Computed values

- tetragonal Cu3SbSe4 [I-42m], (102)-oriented surface: RPBE E_ads(H) from RPBE -0.17 eV, OOH adsorption energy (RPBE) 4.127 eV, H adsorption energy minus OOH adsorption energy (RPBE) -4.30 eV